DFT results

amorphous Ga-Zn-O with Ga:Zn = 1:1, O atom (neighbours Ga at 1.87 Å (which has 5 O), Zn at 1.93 Å (4 O), Zn at 2.00 Å (3 O); 3.2 Å from the defect) at an O vacancy (charge 0; the missing O was bonded to 1 Ga and 3 Zn; nearest metals Zn at 1.6 Å, Zn at 1.6 Å, Zn at 1.9 Å, Ga at 2.2 Å and Ga at 3.2 Å), 1 eV line broadening, absolute energy scale set by the measured peak of ZnO
functional: r2SCAN with half a core hole
remark: such values missed their lab check; a learned potential made the glass
photon energy at which the O K-edge absorption cross section first reaches 0.25 Mb: 531.70 eV
centre of gravity of the oxygen K-edge X-ray absorption spectrum over 528–548 eV: 538.80 eV
position of the 1st of 2 absorption peaks at the O K edge: 535.5 eV
E_peak (O K-edge XAS, 2nd of 2 peaks): 546.7 eV

intermetallic RuAl (space group Pm-3m, No. 221), W randomly substituted for Al, 11.8 defects per 100 lattice sites, i.e. 24% of the Al sublattice, static lattice, directionally averaged
functional: r2SCAN + Kubo-Greenwood on PBEsol geometries
ρ0: 134 μΩ·cm
residual resistivity per unit defect concentration: 11 μΩ cm per % of sites

Ta on Hf's site near the interface of monoclinic HfO2(001) on amorphous SiO2, 1.0 Å into the monoclinic HfO2 from interface 2, at a site bonded to 7 O
functional: DFT-HSE06
remark: one site in one model; this method missed its lab check
unrelaxed (vertical) level for charge -1→0, measured up from the VBM of monoclinic HfO2: 4.79 eV
E_rel (q: -1 → 0, after the vertical transition): 0.89 eV
ΔQ between the relaxed geometries of charge states 0 and -1: 2.5 amu^½ Å

4H-SiC, complex formed by the C self-interstitial and Sc incorporated on the Si sublattice, 4H polytype, charge -2, spin 1/2, on the quasi-cubic site of Si, about Cs symmetry, nucleus: C with 4 Si at 1.87 to 1.90 Å, 3.04 Å from the atom with the most spin, mean of 2 alike
functional: r2SCAN on HSE06 geometries
atomic spin population (Voronoi partitioning): 0.013 electrons

wurtzite ZnO, clean (10-10) surface, ordered monolayer of the carboxylic acid C12H25NO2 (R-COOH → RCOO* + H*, R = 11-aminoundecyl, H* on a surface anion), 4.47 × 10¹⁴ molecules/cm², 3 per cell
functional: rev-vdW-DF2
remark: this kind of calculation missed its lab check; such tilts were far too large
mean polar angle of the tail axes w.r.t. the surface normal: 37 degrees

single Cl atom on free-standing monolayer 1H-WSe2 with two Se vacancies, one per face, as close together as possible
functional: transition-state theory on HSE06-D3(BJ) on r2SCAN+rVV10 geometries
remark: not checked against measurements; bonds of the sheet break open; rough, by a factor of ten or more; no tunnelling
common logarithm of the rate per second of passage over the barrier through the sheet, from where it lands, at 25 °C: -40.8
common logarithm of the rate per second of passage over the barrier through the sheet, from where it lands, at 400 °C: -11.1

a-InGaZnO (In:Ga:Zn = 5:1:3), In atom (bonded to 5 O; to 6 O without the defect; 3.08 Å from the defect) at interstitial H (charge +1; as a hydroxyl; nearest metals Zn at 2.3 Å, Zn at 2.4 Å, Zn at 2.6 Å, In at 2.8 Å and Zn at 3.0 Å)
functional: HSE06 on r2SCAN geometries
remark: such values missed their lab check, which had only other elements; a learned potential made the glass
QCC C_Q for In-115: -244 MHz

isolated slab of 10 cation layers cleaved from bulk α-Ga2O3 (corundum, R-3c) along the (10-10) plane, H2O adsorbed on both surfaces at 7 per 67 Å² each, indexed to lattice parameters 5.0, 5.0 and 13.4 Å
functional: r2SCAN+rVV10
remark: not checked against measurements; some molecules are loosely bound and turn easily; sensitive to the arrangement of H
CN_eff (cation layer 7 from the higher-E_vac side): 5.7
CN_eff (cation layer 8 from the higher-E_vac side): 5.7
CN_eff (cation layer 9 from the higher-E_vac side): 5.7
CN_eff (cation layer 10 from the higher-E_vac side): 5.7

Pca2_1 Hf0.5Zr0.5O2(001) ferroelectric capacitor with Si-terminated CoSi2(001) electrodes under short-circuit boundary conditions, 8 cation planes thick, ordered alloy, fluorite-type CoSi2 strained to fit the film, abrupt single-domain model, polarization counted from cubic fluorite, with 1/2 O removed and 1/2 F added for each outermost cation at its top interface, polarized away from the top interface
functional: r2SCAN+rVV10
remark: not checked against measurements
average out-of-plane polar off-centering of cations relative to anions in the bulk: 0.29 Å

beta-Si3N4, complex formed by a N vacancy defect and C incorporated on the Si sublattice, N site, CN = 3 (Si), d_avg = 1.73 Å, M = 1 μB (q = 0), 0 μB (q = -1), metastable at q = -1
functional: DFT-HSE06
remark: such values missed their lab check
0 K emission peak width (FWHM) for capture of a VBM hole by the -1 charge state: 0.70 eV

polar orthorhombic (Pca21) ZrO2 with Sr on 6.25% of the cation sites and Nb on 12.5% of the cation sites, stress-free, one quasi-random Zr26Nb4Sr2O64 cell
functional: DFT-PBEsol
remark: not checked against measurements
mean electronic dielectric constant: 5.63

Sc adatom on a free-standing h-BN monolayer with a 21.8° 5-7 grain boundary with N-N bonds
functional: RPBE on r2SCAN+rVV10 geometries
remark: not checked against measurements; the highest hop lies on one face, not in the crossing
trans-sheet penetration energy barrier measured from the deepest adsorption or binding site: 4.12 eV

N dangling bond (backed by two Si) with added H near the interface of Si3N4 on the polar faces of GaN, 3.4 Å into amorphous Si3N4 from interface 2 (N face, (000-1), of GaN)
functional: DFT-HSE06
remark: one site in one model; the defect moves or rebonds away from this site; its rebonding leaves an atom further out short of a bond; a lower structure may be missing; a form with H as a separate proton is probably lower; not checked against measurements
H dissociation energy to an interstitial site 1.8 Å into a-Si3N4, EF at the GaN VBM (positive if bound): -2.56 eV

GaP (001) 2x2 with H surface termination, reaction Zn(C2H5)2(g) + H* → ZnC2H5* + C2H6(g) (exchange with a surface group; the molecule's C atom bonds to the surface group's H atom, and the rest of the molecule stays on the surface) at a surface P atom, one H per dimer, 1.18 nm² cell
functional: RPBE//r2SCAN+rVV10
remark: not checked against measurements
energy barrier relative to the adsorbed reactants: 0.71 eV
saddle-point energy relative to the reactant asymptote: 1.18 eV
reverse barrier from the adsorbed products: 1.88 eV
overall energy barrier including desorption (largest rise from any state to a subsequent one): 1.18 eV

aqueous SiF3-OSiH3 + OH⁻ reaction (Si–O cleavage, SiO2 cluster model), 6 additional explicit water molecules, 1 M etchant, associative mechanism
functional: B3LYP-D4/C-PCM
remark: this method missed its lab check
free energy rise between the two structures that determine the ωB97M-V barrier (25 °C): 50.6 kJ mol⁻¹

a-InGaZnO (In:Ga:Zn = 2:3:1), O atom (bonded to 1 In and 2 Ga; 3.82 Å from the defect) at interstitial H (charge -1; as H on metal; nearest metals Ga at 1.9 Å, Ga at 2.0 Å, In at 2.0 Å, Zn at 2.6 Å and In at 3.3 Å)
functional: HSE06 on r2SCAN geometries
remark: such values missed their lab check; a learned potential made the glass; usually not the lowest form at this charge
C_Q(¹⁷O): 4.09 MHz

intermetallic Ni3Sn4 (space group C2/m, No. 12), Ni3Sn4-type structure, axes b < c < a, β = 105°, in shear on (010) along [001], other stresses relaxed
functional: DFT-PBEsol
remark: the same calculation in r2SCAN missed its lab check
ideal shear strength (first maximum of the true stress): 8.32 GPa

Si(100)-(2×1), with one H on each dimer atom, after adding 5.1 HF per nm², one impact of a neutral 25 eV Ar atom, incidence ⊥ surface, F 1.55 Å off the incident axis at height 0.4 Å, Si 1.44 Å off it at depth 0.5 Å, slab T = 0 K, depth from the top host atom (+ below, − above)
functional: r2SCAN molecular dynamics
remark: one trajectory, not a mean
ΔPE at 32.3 fs: 5.50 eV
ΔPE at 39.9 fs: 7.62 eV
ΔPE at 93.1 fs: 11.35 eV
ΔPE at 201.8 fs: 15.25 eV
ΔPE at 327.3 fs: 10.91 eV
ΔPE at 423.6 fs: 8.68 eV

Al2O3 on InGa3Zn2O8 (both amorphous), interstitial O (charge 0; 0.9 Å into the amorphous InGa3Zn2O8 from the interface; nearest its centre are O at 0.0 Å, O at 1.5 Å and Al at 1.9 Å) in a stack
functional: PBEsol on HSE06 geometries
remark: atoms' shifts narrowly missed their lab check; one small model of the interface
O 1s ΔBE due to the defect (initial state, single atom, r = 1.5 Å from the defect centre): 2.11 eV
Al 2p ΔBE due to the defect (initial state, single atom, r = 1.9 Å from the defect centre): 0.20 eV
Ga 2p ΔBE due to the defect (initial state, single atom, r = 2.1 Å from the defect centre): 0.02 eV
O 1s ΔBE due to the defect (initial state, single atom, r = 2.6 Å from the defect centre): -0.06 eV
Ga 2p ΔBE due to the defect (initial state, single atom, r = 2.6 Å from the defect centre): 0.03 eV
O 1s ΔBE due to the defect (initial state, single atom, r = 2.7 Å from the defect centre): -0.10 eV

gas-phase insertion NbH3Cp2 + SiF2 → NbH2(SiHF2)Cp2
functional: transition-state theory with Eckart tunneling on PBE0-D3(BJ)//ωB97X-D3(BJ)
remark: the same calculation in ωB97M-V missed its lab check on rates; overstated, as the saddle lies below the reactants; may be far slower at low pressure
base-10 logarithm of the limiting high-pressure rate constant k∞ in cm³ molecule⁻¹ s⁻¹ at 100 °C: -12.1
base-10 logarithm of the limiting high-pressure rate constant k∞ in cm³ molecule⁻¹ s⁻¹ at 200 °C: -12.7
base-10 logarithm of the limiting high-pressure rate constant k∞ in cm³ molecule⁻¹ s⁻¹ at 300 °C: -13.1
base-10 logarithm of the limiting high-pressure rate constant k∞ in cm³ molecule⁻¹ s⁻¹ at 400 °C: -13.3

α-Al2O3, complex formed by Ge incorporated on the Al sublattice and F incorporated on the O sublattice, charge -1, spin 1/2, about C1 symmetry, nucleus: O with 4 Al at 1.87 to 1.99 Å, 2.86 Å from the atom with the most spin
functional: PBEsol on HSE06 geometries
remark: this charge is never the stable one
isotropic hyperfine interaction with the oxygen-17 nucleus: -47.1 MHz
uniaxial hyperfine constant b of the oxygen-17 nucleus (A∥ = a + 2b): -3.88 MHz
¹⁷O nuclear quadrupole coupling e²Qq/h: 2.07 MHz
atomic spin population (Voronoi partitioning): 0.043 electrons

deprotonation of aqueous [La(NH2OH)(H2O)7]³⁺ to give [La(NH2OH)(OH)(H2O)6]²⁺ and H⁺, ligand, in any protonation state: hydroxylamine
functional: ωB97M-V/C-PCM//B3LYP-D4 with no outer waters and a literature proton hydration energy
remark: the same calculation in ωB97M-V/SMD missed its lab check
pKa value at 25 °C: 3.0

bare Nb(110), ordered monolayer of the phosphonic acid C8H19O3P (R-PO(OH)2 → RPO3H* + ½ H2, R = octyl), 3.72 molecules per nm², 2 per cell
functional: BEEF-vdW on rev-vdW-DF2 geometries
remark: this kind of calculation missed its lab check; such changes were mostly too negative
work function change upon coating: -1.91 eV

near-interfacial H_i defect in the SiO2-on-4H-SiC(1-100) structure, 1.8 Å into the 4H-SiC from interface 2, bonded to 1 Si at charge +1, bonded to 1 Si at charge -1, Fermi level at the VBM of 4H-SiC, against H2 molecules
functional: HISS
remark: one site in one model; the defect moves or rebonds away from this site; not checked against measurements
defect formation energy in charge state +1: 0.06 eV